DFT results

## hafnon (hafnium silicate), defect pair of a N atom occupying an O lattice site and a F atom occupying an O lattice site, charge +1, spin 1/2, about Cs symmetry, nucleus: Si with 3 O at 1.62 to 1.63 Å and 1 N at 1.74 Å, 1.74 Å from the atom with the most spin
PBEsol on HSE06 geometries results
Voronoi spin population of the atom: 0.013 electrons

## Ni_i in amorphous La2Si2O7, charge: +1, configurational average over supercells
r2SCAN results
remark: a learned potential made the glass
Ni Bader charge, transition-state configuration of migration: 0.71 e
N↑ − N↓ at the saddle point of migration: 1 μB
first-neighbor distance of Ni at the saddle point for migration: 1.88 Å
strain energy of the amorphous host at the migration saddle point: 0.90 eV

## (101) surface of α-cristobalite SiO2 with 4.9 Q³ silanols/nm², band of the Ru-C stretch of CH bonded to two C and Ru (one mode per cell) at the reacting site before the step O-Ru(C5H5)* + H2O → O-Ru(OH)* + CpH (earlier: RuCp2 binds at O-H and loses Cp as CpH), 1.6 nm² supercell
PBEsol results
average bond length for the stretching mode: 2.075 Å

## cubic Mo (molybdenum) in Im-3m, #229, Ge on Mo's site at the ⟨100⟩ edge dislocation, slip vector ⟨100⟩ on (011), line sense along ⟨011⟩, one defect per 8.9 Å of dislocation length
PBEsol results
nearest-neighbor distance of Ge in the bulk: 2.73 Å
q_Löwdin(Ge), bulk: -0.47 e

## CO adsorbed at 15.3 Si nm⁻² precoverage on the Ni-terminated δ-Ni2Si(100) surface (axes b<a<c), 1.05 nm² surface supercell
rev-vdW-DF2 results
remark: this method missed its lab check on clean surfaces; the surface itself rearranges
adsorption energy, with more negative values meaning stronger binding: -0.70 eV
coverage-induced change in adsorption energy from the clean surface (positive if weaker): 1.14 eV

## amorphous In-Zn mixed oxide with a molar In-to-Zn ratio of 1:5, Zn atom (bonded to 4 O; 2.49 Å from the defect) at interstitial H (charge -1; as a hydroxyl; nearest metals Zn at 2.5 Å, Zn at 2.5 Å, Zn at 2.6 Å, Zn at 2.7 Å and In at 2.9 Å)
LAK on r²SCAN geometries results
remark: such values missed their lab check; a learned potential made the glass; it may ionize in a larger cell; metals trap two of the electrons, and in HSE06 such forms are almost never as stable as charge +1; includes a lasting rearrangement of the glass
electric quadrupole interaction constant C_Q(⁶⁷Zn): -21.1 MHz

## non-crystalline Ru54Al36C10, melt-quench model
LDA on PBEsol geometries results
remark: a learned potential made the glass
density of states at the Fermi level: 0.65 states/(eV atom)

## Pca2₁ HfO2 with 6.25% La on cation sites and compensating vacancies on 1.56% of O sites, dopants filling adjacent cation planes perpendicular to the b axis in turn, at zero stress, Hf30La2O63 supercell without domain walls, tensor axes: 1 long axis, 3 along P (P = 0 in fluorite)
HSE06 results
remark: not checked against measurements
elastic constant C11: 324 GPa
elastic constant C22: 385 GPa
elastic constant C33: 384 GPa
elastic constant C23: 125 GPa
elastic constant C13: 88 GPa
elastic constant C12: 125 GPa

## cubic AlAs (aluminum arsenide) in F-43m, #216, (100) equi-biaxial tensile straining with free Poisson relaxation perpendicular to the plane
r2SCAN results
energy relative to the unstrained crystal at 12% in-plane biaxial strain: 192.0 meV per atom
energy relative to the unstrained crystal at 14% in-plane biaxial strain: 251.8 meV per atom
energy relative to the unstrained crystal at 16% in-plane biaxial strain: 317.4 meV per atom
energy relative to the unstrained crystal at 18% in-plane biaxial strain: 387.6 meV per atom
energy relative to the unstrained crystal at 20% in-plane biaxial strain: 461.0 meV per atom
energy relative to the unstrained crystal at 22% in-plane biaxial strain: 536.2 meV per atom

## initially clean Al(100) with 12.6 Cl atoms added per nm², recoil ejection of AlCl from the surface, kick along the outward normal to the group fragment of 1 Al and 1 Cl as a whole with ligands that it shared with its neighbours, which has 4 Al-Al and 1 Cl-Al bonds to the surface and whose Al lies 3.74 Å below the highest atom, 1.27 nm² cell at 0 K, one trajectory after a recoil of 5.922 eV
r²SCAN molecular dynamics results
force pulling the fragment of 1 Al and 1 Cl back (at 113.7 fs): 0.82 eV/Å
force pulling the fragment of 1 Al and 1 Cl back (at 135.8 fs): 0.74 eV/Å
force pulling the fragment of 1 Al and 1 Cl back (at 161.96 fs): 1.18 eV/Å
force pulling the fragment of 1 Al and 1 Cl back (at 200.39 fs): 0.58 eV/Å
force pulling the fragment of 1 Al and 1 Cl back (at 247.09 fs): 0.06 eV/Å

## Si–Ge bond oxidation by aqueous H2O2/NH3 in the SiH(OH)2-GeH3 cluster model of SiGe, multi-step oxidation pathway, 3 extra explicit waters, 1 mol L⁻¹ pre-associated etchant
PBE0-D3(BJ)/SMD//B3LYP-D4 results
remark: this method missed its lab check; ωB97M-V's barriers for Ge and SiGe are far above those from measured etch rates
Gibbs free energy barrier at 25 °C (largest rise from the reactants or any preceding minimum): 42.5 kJ/mol
log₁₀(k_TST/s⁻¹) per bond (25 °C, [preassociated etchant] = 1 M): 5.4

## tetragonal BaTiO3 in P4mm, Pt on Ba's site
HSE06 results
remark: the perfect host is probably unstable at 0 K
ZPL position for electron capture by a center of charge +1: 2.04 eV
lattice relaxation energy for electron capture by the +1 charge state: 1.12 eV
mean phonon energy of the q → q − 1 electron-capture transition with q = +1: 69 meV
Huang–Rhys factor (lower bound) for electron capture in the +1 charge state: 16.2
classical CC-diagram barrier to nonradiative electron trapping by a defect of charge +1: 0.19 eV
emission peak energy for radiative electron capture in charge state +1: 0.92 eV

## GaAs(100)-(2×2), ending in As-S pairs, recoil ejection of Ga from the surface, outward kick perpendicular to the surface on the Ga atom (3 Ga-As plus 1 Ga-S surface bonds, 1.50 Å below the top atom), 1.28 nm² supercell at 0 K
r²SCAN molecular dynamics results
remark: not checked against measurements; it probably has to squeeze past another atom; a weaker kick sends it skimming sideways, and might free it in the end; from the kinematics of one elastic head-on hit from behind, so not a sputtering threshold
incident He ion energy Ei at which T_max reaches the recoil threshold: 43.8 eV
incident Ne ion energy Ei at which T_max reaches the recoil threshold: 12.9 eV
incident Ar ion energy Ei at which T_max reaches the recoil threshold: 9.70 eV
incident Kr ion energy Ei at which T_max reaches the recoil threshold: 9.07 eV
incident Xe ion energy Ei at which T_max reaches the recoil threshold: 9.92 eV
threshold electron energy for knock-on ejection: 233 keV

## initially clean Ge(100)-p(2×2) with buckled dimers after adsorption of 1.6 S atoms per nm², reaction S(g) → S(surface), surface unit cell of 1.28 nm²
RPBE//r²SCAN+rVV10 results
remark: r2SCAN+rVV10 missed its lab check on metals; a rebuilt layer, which a real surface needn't reach
avg. reaction energy, zero to current coverage: -3.80 eV

## Ga_As near the Al2O3/In0.5Ga0.5As(001) heterointerface on the cation-terminated face, within the In0.5Ga0.5As layer, 7.9 Å from its lower (001) face (cation-terminated) adjoining Al2O3 at interface 2, first shell 2 Ga + 2 In
r2SCAN results
remark: one site in one model; not converged with the cell's size; the same calculation in HSE06 missed its lab check
effective U for charge state +1: 0.23 eV

## hydroxylated monoclinic ZrO2 (-111) facet with 4.5 μ-OH groups per nm², surface Zr atom (bonded to 6 O; 1.9 Å below the adsorbate-free surface's top heavy atom) beside the adsorbed product of the step O-H* + (O)2Zr(NMe2)2* → (O)3Zr(NMe2)* + HNMe2 (earlier: Zr(NMe2)4 binds at O-H and loses NMe2 as HNMe2, then the grafted group loses NMe2 as HNMe2 to another O-H), surface coverage 0.75 nm⁻²
HSE06 ΔSCF on r²SCAN+rVV10 geometries results
remark: its lab check passed, but had no case like this; the product may have lower forms; less sure for a transition metal in a compound
Zr 3d5/2 chemical shift referenced to the substrate's own Zr 3d5/2 line: -0.04 eV

## amorphous In-Zn mixed oxide with a molar In-to-Zn ratio of 5:1, O atom (bonded to 3 In and 1 Zn; 3.60 Å from the defect) at interstitial H (charge -1; as a hydroxyl; nearest metals Zn at 2.2 Å, In at 2.4 Å, In at 2.5 Å, In at 2.7 Å and In at 3.1 Å)
r2SCAN results
remark: such values missed their lab check; a learned potential made the glass; the structure isn't a minimum in HSE06; it may ionize in a larger cell; metals trap two of the electrons, and in HSE06 such forms are almost never as stable as charge +1; includes a lasting rearrangement of the glass
oxygen-17 quadrupolar coupling C_Q: 2.75 MHz
EFG tensor asymmetry: 0.78

## β-silicon nitride, defect pair of a Mg atom occupying a Si lattice site and a C atom occupying a Si lattice site, charge -1, spin 1/2, about C1 symmetry, nucleus: Si with 4 N at 1.70 to 1.74 Å, 1.7 Å from the atom with the most spin
r²SCAN on HSE06 geometries results
Voronoi spin population of the atom: 0.005 electrons

## a free-standing (101) film of 6 cation layers cut from tetragonal (P42/nmc) HfO2, indexed on a 3.6 × 3.6 × 5.2 Å cell, with 2 H2O taken up on each face, doped with 2 Y for Hf and 1 O vacancy per 45 Å² cell, dopants in the middle layers
one-shot HSE06 on r²SCAN+rVV10 orbitals and geometries results
remark: not checked against measurements; the doped film is only metastable
energy of solution of cubic bixbyite Y2O3 with formation of monoclinic HfO2: -0.376 eV per Y

## 4H-SiC in P63mc, Hg on Si's site, 4H polytype, charge 0, spin 1, on the hexagonal site of Si, about Cs symmetry, nucleus: C with 4 Si at 1.88 to 1.90 Å, 5.49 Å from the atom with the most spin, mean of 2 alike
r²SCAN on HSE06 geometries results
remark: in a test radical the isotropic part was over 25% off the all-electron value
isotropic ¹³C hyperfine coupling constant: 8.43 MHz
¹³C anisotropic hyperfine parameter b (A∥ = a + 2b): 4.16 MHz

## HfZrO4 (HZO) in Pc, #7, defect pair of a Ta atom occupying a Hf lattice site and a C atom occupying an O lattice site, polar orthorhombic phase, Hf and Zr in alternate (001) planes, charge 0, spin 1/2, on the O site with 2 Hf and 1 Zr at a mean 2.11 Å, about C1 symmetry, nucleus: O with 2 Zr at 2.03 to 2.15 Å and 1 Hf at 2.12 Å, 2.91 Å from the atom with the most spin
r²SCAN on HSE06 geometries results
remark: this charge is never the stable one; in a test radical the isotropic part was over 25% off the all-electron value
¹⁷O A_iso: -10.1 MHz
anisotropic part b of the ¹⁷O hyperfine interaction (A∥ = a_iso + 2b): -3.36 MHz

## the transition state for diffusion of P into the stepped Ir(211) surface, 1.4 P atoms/nm², between its most stable site on the surface and that up to 2.15 Å deep
rev-vdW-DF2 results
remark: the saddle leads to a state with a displaced host atom
z(P) − z(top atoms of clean surface): -1.54 Å
nearest P–Ir separation: 2.20 Å
q_Bader(P): 0.46 e

## zinc-blende-type GaN alloyed with Be and Hf at cation fractions of 8.33% and 8.33%, respectively, fully relaxed Ga40Be4Hf4N48 supercell, one special quasi-random structure
r²SCAN+rVV10 results
effective coordination number of N: 4.0
mean N bond length: 1.941 Å

## lone Ag atom adsorbed on Cu(110) with both in-plane lattice constants expanded by 1.5%
r²SCAN+rVV10 results
nearest-neighbor Cu distance at the lowest-energy site: 2.53 Å
Δz from the clean surface's topmost atom, at the most stable binding site: 1.37 Å
atoms-in-molecules (AIM) charge at the lowest-energy site: -0.07 e
absolute Hirshfeld spin moment of the adatom at its most stable site: 0.00 μB

## orthorhombic ZrSi2 (zirconium disilicide) in Cmcm, #63, free-standing 1.91 nm thick (110) film, 32-layer slab, Si-terminated on both sides, outermost Si–Si interlayer spacing 0.37 Å before relaxation
RPBE on rescaled r²SCAN geometries results
remark: this method missed its lab check on elements' work functions
workfunction ϕ: 4.82 eV

## reaction Ru(C2H5)Cp(CO)2* → RuCp(CO)2* + C2H5* on Ru(10-15) precovered with 8.9 O per nm², 1.69 nm² surface supercell
harmonic transition-state theory on RPBE//rev-vdW-DF2 results
remark: the layer has a lower arrangement that the search missed; the program warned about an electronic state; the layer rearranges into a higher form than its reference, and a lower one may exist; the search may have missed a lower arrangement of the layer; may be too fast, as any rise to the separated fragments isn't counted
log10 γ (reaction probability per gas-phase collision with the surface, no blocking by the layer, 300 °C): -15.2

## the reaction Zr(C2H4)Br3* → ZrBr3* + C2H4* on Al-terminated D023-ZrAl3(110)
rev-vdW-DF2 results
remark: this method puts whole depositions too far uphill
reaction energy E_rxn, non-interacting separate adsorbates: 0.51 eV

## CH2CCHCCH/NiAl(100) (Al-terminated)
detailed balance with unit sticking on optB88-vdW//rev-vdW-DF2 results
remark: the same calculation in rev-vdW-DF2 missed its lab check on binding energies
lg(k_des/s⁻¹) at T = 200 °C: -28.1
lg(k_des/s⁻¹) at T = 300 °C: -19.7
lg(k_des/s⁻¹) at T = 400 °C: -13.8

## third intermediate in the aqueous cleavage of the Sn-O bond of SnF3-OSi(OH)3 (a cluster model of a silicate of Sn) by HF2⁻, 3 further explicit waters, etchant at 1 mol/L, a path on which the metal first binds the new group; at this point: with the bond whole and a new group other than water on the metal
B3LYP-D4/C-PCM results
Sn–O_LG distance (LG: leaving group): 2.145 Å

## O vacancy plus N close to the interface between orthorhombic-phase Hf0.5Zr0.5O2(100) and amorphous SiO2, 0.7 Å from interface 1, on the orthorhombic Hf0.5Zr0.5O2 side
HISS results
remark: one site in one model; shallow levels aren't counted; the defect moves or rebonds away from this site; includes a wider rearrangement of the stack; a more oxidized form may be more stable; its depth differs with its charge
thermodynamically stable charge state at EF = E_VBM of orthorhombic Hf0.5Zr0.5O2: 5 e

## amorphous In-Zn mixed oxide with a molar In-to-Zn ratio of 1:2, O atom (bonded to 1 In and 3 Zn; 3.16 Å from the defect) at an O vacancy (charge +2; the missing O was bonded to 5 Zn; nearest metals Zn at 2.0 Å, Zn at 2.1 Å, Zn at 2.1 Å, Zn at 2.5 Å and Zn at 2.5 Å)
r2SCAN results
remark: such values missed their lab check; a learned potential made the glass; includes a lasting rearrangement of the glass
oxygen-17 quadrupolar coupling C_Q: 2.33 MHz
EFG tensor asymmetry: 0.85

## unsupported 5-cation-layer (111) slab cleaved from ferroelectric o-HfO2 (Pca21), Ps ∥ c, surface O²⁻ count +1 on the positive face and −1 on the negative face per 45 Å² cell
one-shot HSE06 on r²SCAN+rVV10 orbitals and geometries results
remark: not checked against measurements; includes the effect of the field from its faces' net charge
energy change ΔE on adding charges to the faces of the bare film, per pair (negative if exothermic): 0.366 eV